Q: What does transition-state theory on HSE06-D3(BJ)//r2SCAN+rVV10 give for the reaction Mo(CO)6 → Mo(CO)5* + CO at a full inhibitor layer of methanesulfonic acid (bound by MeSO3H + NH2* → CH3SO3* + NH3; 3.4 per nm²), less one molecule per cell, on amorphous Si3N4 film surface with NH2 and NH site densities of 4.3 and 4.3 nm⁻², respectively (1.16 nm² supercell, gas pressure 10 Pa) (remark: not checked against measurements; its edge-sharing tetrahedra may be unusually reactive; one patch of a glass that a learned potential made; the slab has a lower form; with estimated vibrations)?
A: The activation energy for reaction out of the adsorbed state from the Arrhenius equation at 250 °C is 1.54 eV, the decadic logarithm of the rate coefficient in s⁻¹ for reaction out of the adsorbed state at 250 °C is -2.8, the log10 of the rate constant of the reverse reaction in s⁻¹ at 250 °C is 6.7 and the log10 of the reaction probability at 250 °C is -12.8.

Task: estimate the r2SCAN+rVV10 result for ZnMe2 adsorbed on Si0.5Ge0.5(100)-(2×1), with one H on each dimer atom (molecularly adsorbed at 0.82 per nm²) (remark: one random arrangement of the alloy; at best metastable, as a reacted form is lower in r2SCAN+rVV10).
Answer: nearest nonbonded approach of adsorbate Zn to surface H 2.41 Å

Q: What does optB88-vdW//rev-vdW-DF2 give for the reaction CH3NH* → CH3* + NH* on Mo(110) (remark: not checked against measurements)?
A: The reaction energy at infinite separation of the adsorbed species is -1.26 eV.

Task: estimate the transition-state theory on r2SCAN+rVV10 result for the reaction Si-O + H2 → Si-H + H-O of one molecule with one Si-O bond in amorphous HfSiO4 (at one 1.65 Å bond picked as typical, with the attacked Si bonded to 4 O, and the leaving O to 1 Si and 2 Hf at angles of 95° and 127° to the bond) (remark: not checked against measurements; a learned potential made the glass; other bonds change too; a higher saddle may lie on the way; no tunnelling or back reaction).
Answer: log10 prefactor (s⁻¹, incl. ZPE term, 25 °C) 10.8, log10 prefactor (s⁻¹, incl. ZPE term, 400 °C) 11.0 and log10 prefactor (s⁻¹, incl. ZPE term, 900 °C) 10.9

Task: estimate the ωB97M-V//ωB97X-D3(BJ) result for the gas-phase dissociation CoI(CO)⁺ → CoI⁺ + CO (remark: not checked against measurements; a ground state's spin is unsure).
Answer: fragmentation energy at 0 K 1.47 eV

Task: estimate the DD-r2SCAN result for the As(N) defect in 2H-aluminum nitride (most stable configuration of each charge state) (remark: the spin is unsure; not checked against measurements).
Answer: (2+/+) double donor level above the valence band 1.01 eV, rate of change with pressure of ET − EV for the (+2/+1) level 3 meV/GPa and pressure coefficient of the depth of the (+2/+1) charge transition level below the conduction band edge 41 meV/GPa

Task: estimate the DFT-PBEsol result for LuAu3 (space group Pmmn) (r2SCAN structure, axes a < c < b).
Answer: ρλ along the a axis at constant λ 13.4 ×10⁻¹⁶ Ω m², ρ₀λ product along b (constant mean free path approximation) 12.1 ×10⁻¹⁶ Ω m², (ρ₀λ)_c, constant mean free path 18.2 ×10⁻¹⁶ Ω m² and resistivity × mean free path (constant MFP, based on direction-averaged conductivity) 14.1 ×10⁻¹⁶ Ω m²

Task: estimate the DFT (r2SCAN) result for H interstitial in amorphous Ga-Zn-O (Ga:Zn = 5:1) (174-atom supercell, sample 5, EF at the CBM, referenced to ½H2) (remark: a learned potential made the glass; not checked against measurements).
Answer: formation energy at the most stable site in charge state +1 -0.40 eV, energy of formation at the most favourable site (charge -1, only the hydride included at -1) 0.25 eV and minimum formation energy across sites in the -1 charge state (O–H configuration with two electrons trapped nearby) 0.09 eV

Task: estimate the DFT (LDA) result for an anatase cell of 8 TiO2 units with 1 of its titanium atoms replaced by tin (coherently strained (001) film, biaxial ε∥ = 0%, P-42m symmetry) (remark: not checked against measurements).
Answer: energy cost of straining the stress-free cell 0.0 meV per formula unit and average in-plane stress σ_avg (> 0 for tension) 0.0 GPa

Q: What does rev-vdW-DF2 give for substitutional Cl on one Si site 4.5 Å below the Si-terminated CoSi2(111) surface (remark: this method missed its lab check on pure metals; the thin clean slab is slightly more stable with its upper planes slid)?
A: The Cl_Si defect formation energy with chemical potentials fixed by gas-phase HCl minus ½ H2 for Cl and the elemental solid for Si is 2.96 eV and the segregation energy ΔE_seg referenced to a like site 6.1 Å beneath the surface (negative values favour this site) is -0.02 eV.

Task: estimate the r2SCAN + Boltzmann transport with a constant mean free path result for orthorhombic Al1 Ca1 Pt1 (space group Pnma) (crystal structure from r2SCAN, cell edges b, a, c in order of increasing length) (remark: not checked against measurements).
Answer: transverse orbital magnetoresistance Δρ/ρ at Bλ = 100 T nm (averaged over three axes) 3.1 %, transverse orbital magnetoresistance Δρ/ρ at Bλ = 1000 T nm (averaged over three axes) 73 %, orbital magnetoresistance with field parallel to current (average of three axes, B times mean free path = 100 T nm) 1.7 % and orbital magnetoresistance with field parallel to current (average of three axes, B times mean free path = 1000 T nm) 31 %

Q: What does B2GP-PLYP-D3(BJ)//ωB97X-D3(BJ) give for gaseous SeH⁺ (triplet, cation of: selenium monohydride) (remark: the singlet is spin-contaminated, so the true gap is probably about twice this)?
A: The ΔE_elec(singlet − triplet) is 0.46 eV.

Task: estimate the HSE06 on r2SCAN+rVV10 geometries result for the nonpolar orthorhombic Pbcn polymorph of HfO2 at an Sb cation fraction of 18.8% and a compensating O-vacancy site fraction of 4.69% (relaxed lattice parameters and positions (zero stress), one Hf26Sb6O61 SQS, no configurational averaging) (remark: not checked against measurements).
Answer: E_HOMO − E_HOMO(polar Pca2_1 phase), anion-aligned -0.19 eV and ΔEC relative to the polar Pca21 phase (aligned at the anions) -0.23 eV

Q: What does DFT (LDA) give for tetragonal ZrO2 (P42/nmc) (epitaxial constraint: polar phase (011), biaxial strain +3%, orientation chosen by lowest energy for this phase) (remark: not checked against measurements; the tetragonal cell is distorted, and is tetragonal only on average)?
A: The min(apc, bpc, cpc) is 5.028 Å, the intermediate pseudo-cubic cell parameter is 5.029 Å and the length of the longest pseudocubic cell edge is 5.370 Å.

Q: What does CCSD(T)//ωB97X-D3(BJ) give for the gas-phase dissociative electron attachment e⁻ + Te(SiMe3)Cl → Te(SiMe3)⁻ + Cl (remark: not checked against measurements)?
A: The thermochemical onset at 0 K is 0.33 eV.

Q: What does DFT (r2SCAN) give for cubic titanium nitride (TiN) (space group Fm-3m) (strained along the (111) plane normal, no lateral cell relaxation) (remark: past the first instability in r2SCAN)?
A: The Ti-N bond length (most elongated bond of this type) under a tensile strain of 33% is 2.371 Å, the Ti-N bond length (most elongated bond of this type) under a tensile strain of 36% is 2.397 Å, the Ti-N bond length (most elongated bond of this type) under a tensile strain of 39% is 2.422 Å, the Ti-N bond length (most elongated bond of this type) under a tensile strain of 42% is 2.448 Å, the Ti-N bond length (most elongated bond of this type) under a tensile strain of 45% is 2.474 Å and the Ti-N bond length (most elongated bond of this type) under a tensile strain of 48% is 2.500 Å.